Si3N4 in P63/m, β-Si3N4 type, under purely uniaxial compressive stress along [2-1-10] by r2SCAN meta-GGA (remark: the structure may change to another form before the highest stress) => true compressive stress (at 25.5% compressive strain) 54.8 GPa
Al in Fm-3m, compressive loading in the [110] direction, uniaxial stress state by GGA-PBEsol (remark: past the peak, where the crystal may have given way; past the first instability in r2SCAN) => true compressive stress (at 26% compressive strain) 116.0 GPa
Ga2O3 in C2/m, β-gallia-type structure, axes b < c < a, β = 104°, in compression along [100], other stresses relaxed by r2SCAN meta-GGA => true compressive stress (at 0.8% compressive strain) 1.32 GPa, true compressive stress (at 2% compressive strain) 3.05 GPa, true compressive stress (at 4% compressive strain) 5.85 GPa, true compressive stress (at 6% compressive strain) 7.86 GPa, true compressive stress (at 8% compressive strain) 9.35 GPa, true compressive stress (at 8.8% compressive strain) 9.44 GPa
MoSi2 in I4/mmm, C11b structure, in compression along [001], other stresses relaxed by r2SCAN meta-GGA => true compressive stress (at 0.8% compressive strain) 4.19 GPa, true compressive stress (at 2% compressive strain) 11.0 GPa, true compressive stress (at 4% compressive strain) 23.9 GPa, true compressive stress (at 6% compressive strain) 38.8 GPa, true compressive stress (at 8% compressive strain) 56.0 GPa, true compressive stress (at 10% compressive strain) 73.8 GPa
TiN in Fm-3m, in compression along [111], other stresses relaxed by GGA-PBEsol => true compressive stress (at 0.8% compressive strain) 3.56 GPa, true compressive stress (at 2% compressive strain) 8.90 GPa, true compressive stress (at 4% compressive strain) 17.7 GPa, true compressive stress (at 6% compressive strain) 26.2 GPa, true compressive stress (at 8% compressive strain) 35.0 GPa, true compressive stress (at 10% compressive strain) 44.2 GPa
Ir in Fm-3m, in compression along [110], other stresses relaxed by RPBE (remark: past the first instability in r2SCAN) => true compressive stress (at 12% compressive strain) 114.5 GPa, true compressive stress (at 14% compressive strain) 140.9 GPa, true compressive stress (at 16% compressive strain) 166.6 GPa, true compressive stress (at 17.5% compressive strain) 176.0 GPa, true compressive stress (at 18% compressive strain) 172.9 GPa, true compressive stress (at 19% compressive strain) 166.6 GPa
AlN in P63mc, WZ, [0001] compression, other σ_ij = 0 by r2SCAN meta-GGA => true compressive stress (at 9% compressive strain) 18.1 GPa, true compressive stress (at 9.5% compressive strain) 17.9 GPa, true compressive stress (at 10% compressive strain) 17.4 GPa
WSi2 in I4/mmm, C11b-type, [100] compression, transverse and shear stresses relaxed by r2SCAN meta-GGA => true compressive stress (at 0.8% compressive strain) 3.41 GPa, true compressive stress (at 2% compressive strain) 8.63 GPa, true compressive stress (at 4% compressive strain) 17.7 GPa, true compressive stress (at 6% compressive strain) 27.1 GPa, true compressive stress (at 8% compressive strain) 36.3 GPa, true compressive stress (at 10% compressive strain) 44.8 GPa
TiSi2 in Fddd, C54 structure, axes b < a < c, in compression along [010], other stresses relaxed by GGA-PBEsol => true compressive stress (at 0.8% compressive strain) 2.60 GPa, true compressive stress (at 2% compressive strain) 6.76 GPa, true compressive stress (at 4% compressive strain) 14.3 GPa, true compressive stress (at 6% compressive strain) 22.6 GPa, true compressive stress (at 8% compressive strain) 31.2 GPa, true compressive stress (at 10% compressive strain) 39.8 GPa
GaN in P63mc, wurtzite structure, in compression along [2-1-10], other stresses relaxed by r2SCAN meta-GGA (remark: past the first instability in r2SCAN) => true compressive stress (at 16% compressive strain) 69.4 GPa, true compressive stress (at 18% compressive strain) 82.8 GPa, true compressive stress (at 20% compressive strain) 98.5 GPa, true compressive stress (at 22% compressive strain) 116.2 GPa, true compressive stress (at 24% compressive strain) 135.9 GPa, true compressive stress (at 26% compressive strain) 155.7 GPa
C in Fd-3m, compressive loading in the [100] direction, uniaxial stress state by RPBE => true compressive stress (at 24% compressive strain) 204.1 GPa, true compressive stress (at 26% compressive strain) 206.9 GPa, true compressive stress (at 28% compressive strain) 207.2 GPa, true compressive stress (at 30% compressive strain) 203.2 GPa
RuAl in Pm-3m, compressive loading in the [100] direction, uniaxial stress state by GGA-PBEsol (remark: past the first instability in r2SCAN) => true compressive stress (at 28% compressive strain) 148.4 GPa, true compressive stress (at 30% compressive strain) 173.3 GPa
NiAl in Pm-3m, compressive loading in the [110] direction, uniaxial stress state by r2SCAN meta-GGA => true compressive stress (at 12% compressive strain) 17.0 GPa, true compressive stress (at 14% compressive strain) 16.4 GPa
SiO2 in P3121, α-quartz-type, [2-1-10] compressive loading, uniaxial stress conditions by GGA-PBEsol => true compressive stress (at 12% compressive strain) 9.01 GPa, true compressive stress (at 14% compressive strain) 10.2 GPa, true compressive stress (at 16% compressive strain) 11.1 GPa, true compressive stress (at 17.1% compressive strain) 11.2 GPa, true compressive stress (at 18% compressive strain) 11.2 GPa, true compressive stress (at 19% compressive strain) 10.7 GPa
SiC in P63mc, 4H, compression ∥ [2-1-10], uniaxial stress condition by GGA-PBEsol => true compressive stress (at 0.8% compressive strain) 3.80 GPa, true compressive stress (at 2% compressive strain) 9.82 GPa, true compressive stress (at 4% compressive strain) 20.7 GPa, true compressive stress (at 6% compressive strain) 32.5 GPa, true compressive stress (at 8% compressive strain) 45.8 GPa, true compressive stress (at 10% compressive strain) 60.4 GPa
LiNbO3 in R3c, LiNbO3 prototype, [0001] compression, all other stresses zero by r2SCAN meta-GGA => true compressive stress (at 12% compressive strain) 25.4 GPa, true compressive stress (at 14% compressive strain) 29.8 GPa, true compressive stress (at 16% compressive strain) 34.2 GPa
Co in P63/mmc, in compression along [10-10], other stresses relaxed by GGA-PBEsol => true compressive stress (at 0.8% compressive strain) 2.61 GPa, true compressive stress (at 2% compressive strain) 6.57 GPa, true compressive stress (at 4% compressive strain) 13.2 GPa, true compressive stress (at 6% compressive strain) 19.6 GPa, true compressive stress (at 8% compressive strain) 23.8 GPa, true compressive stress (at 8.4% compressive strain) 24.0 GPa
CoSi2 in Fm-3m, CaF2-type, [100] compression, all other stresses relaxed to zero by RPBE (remark: past the first instability in r2SCAN) => true compressive stress (at 26% compressive strain) 133.8 GPa, true compressive stress (at 28% compressive strain) 156.4 GPa, true compressive stress (at 30% compressive strain) 182.5 GPa